Calculated properties

Formula & Space group & System & Theory & Remark & Result \\
\hline
a-Al2O3 (7.2 OH/nm²) & - & loss peak (mostly the bend of OH bonded to three Al) in the infrared difference spectrum (after less before, reacting groups only, field normal to the surface, 20 cm-1 line width) of the step O-H* + HfCl4 → O-HfCl3* + HCl, A_cell = 1.1 nm² & r²SCAN+rVV10 & not checked against measurements; one small patch, and a learned potential made the glass; other bonds also changed, which the equation doesn't show; the product may have lower forms & IR intensity loss per cell (equivalent single line of the same peak height) 12 km/mol \\
Cu & Fm-3m & ordered Bi-for-Cu substitution (1 per 16 Cu sites), Cu15Bi (neutral, Im-3m), loaded in tension along [110] with the transverse and shear stresses relaxed & r2SCAN meta-GGA & - & ΔV/V0 at 1% tensile strain 0.2 %; ΔV/V0 at 2.5% tensile strain 0.6 %; ΔV/V0 at 5% tensile strain 0.9 %; ΔV/V0 at 6.2% tensile strain 1.1 %; ΔV/V0 at 6.9% tensile strain 1.1 %; ΔV/V0 at 7.5% tensile strain 1.1 % \\
tetragonal HfSiO4 & I4_1/amd & Sb atom occupying a Hf lattice site, N↑ − N↓ equivalent to 0 μB at q = +1 and 1 μB at q = 0 & HSE06 hybrid DFT & one charge is never the lowest (negative U); such values missed their lab check & Franck–Condon energy EFC in final charge state +1, from the ground-state geometry of initial charge state 0 1.28 eV; Huang–Rhys factor on the q = +1 potential energy surface, starting from the q = 0 structure 22; effective phonon frequency ħΩ for charge state +1 in the +1/0 configuration coordinate diagram 53 meV; Franck–Condon energy EFC in final charge state 0, from the ground-state geometry of initial charge state +1 1.39 eV; Huang–Rhys factor on the q = 0 potential energy surface, starting from the q = +1 structure 24; effective phonon frequency ħΩ for charge state 0 in the +1/0 configuration coordinate diagram 51 meV \\
the reaction SiCl2N(C(CH3)(NCH3))(CH3)* → SiClN(C(CH3)(NCH3))(CH3)* + Cl* on Ni/Si-terminated NiSi(010) (axes b < a < c) & - & - & rev-vdW-DF2 & not checked against measurements & reaction energy relative to isolated adsorbed species, without coadsorbate interactions -0.35 eV \\
amorphous SiO2 with a free OH density of 1.4 nm⁻² & - & etch step (*O)3Si(OH) + HF(g) + NH3(g) → (*O)3SiF + H2O(g) + NH3(g) (HF replacing OH, with NH3 as the proton's relay), Si site with initial Si-O bond lengths of 1.62, 1.64, 1.64 and 1.66 Å, cleavage of the 1.62 Å bond, 1.45 nm² surface cell & RPBE//r²SCAN+rVV10 & r2SCAN+rVV10 missed its lab check on barriers; a higher saddle may lie on the way; a lower path may exist; one patch of a glass that a learned potential made; one site of one small amorphous model; other bonds change too; the barrier may be largely the molecule's release from another site; the saddle covers only part of the step; the surface is metastable, as it has a lower form & Ea (from the adsorbed state) 1.17 eV; transition-state energy relative to the separated reactants 0.03 eV; effective barrier (largest energy rise from an earlier to a later state along the pathway, including desorption) 1.21 eV \\
3C-SiC crystal (F-43m) with 1.5×10²¹ oxygen atoms per cubic centimeter incorporated on 3.12% of its silicon sites & - & neutral dopants in a periodic supercell, undoped r2SCAN lattice parameters, C2v site symmetry, without SOC & r2SCAN meta-GGA & not checked against measurements & computed mean height above the valence band edge of the minority-spin impurity band in the forbidden gap 1.66 eV; computed offset from the valence band maximum to the lower edge of the minority-spin in-gap dopant band 1.39 eV; computed top of the spin-down (minority) in-gap impurity band, referenced to the valence band top 1.78 eV; fractional occupancy of the in-gap impurity band in the minority-spin channel 0.0 %; O character of the minority-spin in-gap impurity band 9 %; contribution from the neighbours of O to the impurity band in the band gap (minority spin) 44 % \\
interstitial O near the interface of Al2O3 on GaN(0001) & - & 5.4 Å into the GaN from interface 2, the N face, (000-1), of GaN against Al2O3, bonded to 4 Ga at charge +2, bonded to 2 Ga + 1 N at charge 0 & TASK & one site in one model; includes a wider rearrangement of the stack; the defect moves or rebonds away from this site; the same calculation in HSE06 missed its lab check & +2/+1 trap level above the GaN valence band edge 1.03 eV; +1/0 trap level above the GaN valence band edge 1.29 eV \\
gaseous TaCl5(CO) & - & name: carbonylpentachlorotantalum & binary-encounter-Bethe (BEB) theory on G0W0 levels//ωB97X-D3(BJ) & not checked against measurements & total cross section for ionization by electron impact at 100 eV 23.2 Å²; total cross section for ionization by electron impact at 200 eV 18.1 Å²; total cross section for ionization by electron impact at 500 eV 10.5 Å²; total cross section for ionization by electron impact at 1000 eV 6.34 Å² \\
gas-phase dissociation Hf(OMe)3(OSiMe3) → Hf(OMe)2(OSiMe3) + OCH3 & - & - & B2GP-PLYP-D3(BJ)//ωB97X-D3(BJ) & not checked against measurements & bond dissociation energy D_0 5.22 eV \\
bare bixbyite In2O3(111) & - & Cl atom (bonded to 2 In of the surface) of reacted ZrCl4 (split into Cl3Zr (on In and O) and Cl (on In)), coverage 0.56 per nm² & HSE06 ΔSCF on r²SCAN+rVV10 geometries & not checked against measurements; other products may be lower & Cl 2p3/2 binding energy minus that of Cl bonded to Zr in gaseous ZrCl4 -2.73 eV \\
tetragonal tungsten nitride W2N & I4_1/amd & Sc atom occupying a W lattice site & RPBE on r²SCAN geometries & not checked against measurements; the host's order may not be its lowest & dissolution energy of Sc with elemental bulk Sc and W as reference states -2.56 eV \\
the reaction CH4* → CH3* + H* on Si-terminated NiSi2(111) precovered with 5.2 CH3 per nm² & - & 1.15 nm² cell & harmonic transition-state theory on r²SCAN+rVV10//rev-vdW-DF2 & the same calculation in rev-vdW-DF2 missed its lab check on clean surfaces' barriers & log10 of the forward rate constant in s⁻¹ at 200 °C -6.2; log10 of the forward rate constant in s⁻¹ at 300 °C -3.4; log10 of the forward rate constant in s⁻¹ at 400 °C -1.4; log10(k_rev/s⁻¹) at 300 °C, per site at unit coverages -3.6; log10 of the reactive sticking coefficient at 300 °C, neglecting site blocking by the layer -14.6 \\